Computed values

Ga₆AuCu₅Mn₆ (P-62m, hexagonal), middle pair by MACE-MPA-0 (machine-learned potential) => interaction energy of the pair (negative for attraction) 0.005 eV
W₃Mg₆O₁₄N (Cm, monoclinic), close pair by DFT (PBEsol) (remark: doubtful: two programs disagree under PBEsol) => interaction energy of the pair (negative for attraction) -2.696 eV